DFT results

crystal & space group & theory & remark & formation energy referenced to the P-3m1 phases of NiO2 and PtO2 [meV atom⁻¹] \\
\hline
NiPtO4 & P2/m, monoclinic & HSE12 & doubtful: it includes the strain energy of another functional's geometry & 36.20 \\
Ni3PtO8 & P-3m1, trigonal & DFT-r2SCAN & doubtful: it includes the strain energy of another functional's geometry & 22.70 \\